1. monoclinic YZr5N4 in C2/m, No. 12, interstitial Si atom: r2SCAN binding energy of one added Si atom -0.10 eV, volume that one added Si atom takes up 16.0 Å³, change of the cell's net moment with one Si atom added 0.00 μB
2. orthorhombic ordered Ge0.5Si0.5O2 in Cmcm, No. 63: HSE06 volume 10 Å³/atom